Simulation summary

| Formula | Symmetry | System | Method | Remark | Result |
|---|---|---|---|---|---|
| reaction in which HF₂⁻, accompanied by NH₄⁺, splits the Si–N bond of the silicon nitride model fragment Si(NH₂)₃-NH₂ in an aqueous medium | - | 3 extra explicit H2O, [preassociated etchant] = 1 M, associative mechanism | PBE0-D3(BJ)/SMD//B3LYP-D4 | this method missed its lab check | Gibbs free energy of the reactant complex relative to the separated reactants at 25 °C -1.3 kJ/mol; free energy of the Si–F bond-forming transition state TS1 relative to the isolated reactants at 25 °C 24.6 kJ/mol; Gibbs energy change from the separated reactants to the first intermediate (adduct) at 25 °C -33.4 kJ/mol; relative Gibbs energy of TS2 (hydrogen transfer, 25 °C, separated reactants as zero) -23.7 kJ/mol; relative free energy at 25 °C of the adduct formed as the second intermediate, with the sum of the isolated reactants set to zero -38.0 kJ/mol; G_rel of the 3rd TS (Si-N bond-breaking step, T = 25 °C, zero at isolated reactants) -12.0 kJ/mol |
| non-crystalline In–Ga–Zn oxide with [In]:[Ga]:[Zn] = 4:2:3 | - | O atom (bonded to 2 In and 2 Zn; to 3 In and 1 Zn without the defect; 2.19 Å from the defect) at an O vacancy (charge +2; the missing O was bonded to 1 In, 1 Ga and 1 Zn; nearest metals Zn at 2.2 Å, In at 2.2 Å, Ga at 2.3 Å, Zn at 3.3 Å and In at 3.4 Å) | LAK on r2SCAN geometries | such values missed their lab check; a learned potential made the glass | ¹⁷O C_Q -3.16 MHz |
| non-crystalline In–Ga–Zn oxide with [In]:[Ga]:[Zn] = 2:1:1 | - | O atom (bonded to 4 In; 3.92 Å from the defect) at an O vacancy holding one H (charge -1; as H on metal; the missing O was bonded to 3 In and 1 Zn; nearest metals In at 2.0 Å, In at 2.1 Å, Zn at 2.3 Å, In at 2.5 Å and Zn at 3.3 Å) | LAK on r2SCAN geometries | such values missed their lab check; a learned potential made the glass; it may ionize in a larger cell; metals trap two of the electrons, and in HSE06 such forms are almost never as stable as charge +1; includes a lasting rearrangement of the glass | ¹⁷O C_Q 3.29 MHz |
| amorphous SiO₂ with 4.1 OH/nm² | - | band of the C-H stretch of CH2 bonded to C and N (the higher in wavenumber of 2 such; one mode per cell) at the reacting site after the step O-H* + O-Hf(NEtMe)3* → (O)2Hf(NEtMe)2* + HNEtMe (earlier: Hf(NEtMe)4 binds at O-H and loses NEtMe as HNEtMe), 1.5 nm² surface cell | rev-vdW-DF2 | not checked against measurements; one small patch, and a learned potential made the glass; the product may have lower forms | infrared intensity per cell for polarization perpendicular to the surface 0.1 km/mol |
| D024 HfPd3 | P63/mmc | r2SCAN structure | r2SCAN + SOC + Boltzmann transport with a constant mean free path | not checked against measurements | orbital magnetoresistance with the field perpendicular to the current (three-axis average, field × mean free path = 100 T nm) 0.81 %; orbital magnetoresistance with the field perpendicular to the current (three-axis average, field × mean free path = 1000 T nm) 38 %; relative resistivity change from orbital motion in a longitudinal magnetic field, averaged over three axes at Bℓ = 100 T nm 0.12 %; relative resistivity change from orbital motion in a longitudinal magnetic field, averaged over three axes at Bℓ = 1000 T nm 2.9 % |
| polar o-phase (Pca21) HfO₂ (001) film with 6 layers of metal ions and vacuum on both sides | - | polar axis c, 1×2 cell, with 2 × (OH⁻ added on the positive face and H⁺ added on the negative face), doped with 1 Nb for Hf and 1 N for O per 52 Å² cell, dopants in the outermost cation layer at the polarization's negative face | PBEsol on r2SCAN+rVV10 geometries | the same calculation in r2SCAN+rVV10 missed its lab check | segregation energy from the film's middle (negative if favorable) -1.074 eV per Nb |
| gaseous SiH3(NHMe) | - | name: (methylamino)silane | ωB97M-V without VV10//ωB97X-D3(BJ) | not checked against measurements | isotropic static electronic polarizability 7.50 Å^3 |
| the gas-phase ion-pair formation e⁻ + FCO → CO⁺ + F⁻ + e⁻ | - | - | PBE0-D3(BJ)//ωB97X-D3(BJ) | not checked against measurements | thermochemical reaction threshold ΔE(0 K) 12.56 eV |
| vertical stack of 4 WSe₂ monolayers in the order AbA/CaC/AcA/CbC | - | site order: bottom to top, uppercase = anion | HSE06 on r2SCAN+rVV10 geometries | not checked against measurements | VBM at Γ relative to the vacuum level above -5.299 eV; layer-resolved VBM weight (layer 1, numbered bottom to top) 11 %; layer-resolved VBM weight (layer 2, numbered bottom to top) 39 %; layer-resolved VBM weight (layer 3, numbered bottom to top) 39 %; layer-resolved VBM weight (layer 4, numbered bottom to top) 11 %; conduction band edge Ec at 0.53 of the Γ–K distance from the zone center, relative to the vacuum level on the upper side -3.629 eV |
| Ni(CO)₄_ad on the NiAl(110) facet terminated by both Al and Ni and already bearing CH₃ at a surface density of 3.2 nm⁻² | - | supercell area of 0.94 nm² | rev-vdW-DF2 | it may split as it lands | nearest-neighbour distance from adsorbate Ni to surface Ni 2.53 Å; shortest Ni–Al bond length between adsorbate and surface 2.69 Å; shortest C–Ni bond length between adsorbate and surface 1.79 Å; longest Ni-C bond length in the adsorbate 2.12 Å; longest C-O bond length in the adsorbate 1.18 Å |
| formation of CHCCHCHC* and C* from CCHCHCCHC* on the Si-terminated (021) facet of TiSi₂ in the C49 structure (axis convention a < c < b) | - | - | harmonic transition-state theory on optB88-vdW//rev-vdW-DF2 | the same calculation in rev-vdW-DF2 missed its lab check on barriers | log10(k1/s⁻¹), forward step, T = 200 °C -3.9; log10(k1/s⁻¹), forward step, T = 300 °C -0.9; log10(k1/s⁻¹), forward step, T = 400 °C 1.2; log10 of the reverse rate coefficient in s⁻¹ per surface site at 300 °C, for unit coverages of the reacting species -2.6 |
| decomposition of surface-bound CCHCHCHCC to surface-bound CHCHCHC and C2 on silicon-terminated tetragonal WSi₂(112) | - | - | rev-vdW-DF2 | this method missed its lab check | activation energy from the adsorbed reactant 1.79 eV |
| gaseous Pd(PF3)2⁺ | - | doublet, cation of: bis(trifluorophosphine)palladium | ωB97X-D3(BJ) | - | Pd–P distance (center to ligand) 2.341 Å; P-Pd-P bond angle 180 ° |
| aqueous Si-N scission with HF as the etching species (Si(CH₃)₃-NHSiH₃ cluster for SiCN) | - | 3 additional explicit H₂O, etchant at 1 mol L⁻¹, associative reaction path | r2SCAN-D4/SMD//B3LYP-D4 | this method missed its lab check; ωB97M-V's Si-N barriers are far below those from measured etch rates | ΔG‡(25 °C, largest rise from reactants or any earlier minimum) 45.4 kJ/mol; log10 of the Eyring rate constant per bond (s⁻¹) at 25 °C and 1 M etchant 4.8 |
| Cl transfer from Al(Me-amd)Cl* to the Al/Co-terminated CoAl(110) surface to give Al(Me-amd)* and Cl* | - | Me-amd: N,N'-dimethylacetamidinate | optB88-vdW//rev-vdW-DF2 | this method puts whole depositions too far uphill | ΔrE for separately adsorbed species -0.06 eV |
| hexagonal CaHgSn | P6₃mc | structure optimized with r2SCAN | DFT (r2SCAN) | - | ρλ along the a axis at constant λ 81.8 ×10⁻¹⁶ Ω m²; product of bulk resistivity and electron mean free path for current along c, with constant mean free path 175 ×10⁻¹⁶ Ω m²; product of bulk resistivity and electron mean free path ρ0λ (constant λ, conductivity averaged over directions) 99.4 ×10⁻¹⁶ Ω m² |